First-principles data

Task: estimate the r2SCAN+rVV10 result for a surface Si atom (bonded to 4 O, and to N of the adsorbate; 3.0 Å below the adsorbate-free surface's top heavy atom) beside intact adsorbed imidazole on amorphous SiO2 with 4.1 F per nm² (coverage 0.69 per nm²) (remark: one small patch, and a learned potential made the glass; the surface is metastable, as it has a lower form).
Answer: shortest Si–O bond length 1.67 Å, Si-O bond length (max) 1.71 Å and substrate–adsorbate bond distance d(Si–N) 1.89 Å